DFT results

PdPtS₂ (P4̄m2); HSE06, on r2SCAN's cells; ΔE_g (HSE06) at 1% in-plane tensile strain 33 meV
TlScS2 (P63/mmc); HSE06, on r2SCAN's cells; ΔE_g (HSE06) at 1% in-plane tensile strain 40 meV